Simulation summary

Within HSE06 hybrid DFT, Ta2Cd2O7 in No. 227 is found to have a high-frequency dielectric constant ε∞ of 4.71, a frequency of the lowest Γ-point optical mode of 40 cm⁻¹ and a wavenumber of the highest vibrational mode at the Brillouin zone center with TO–LO splitting of 932 cm⁻¹.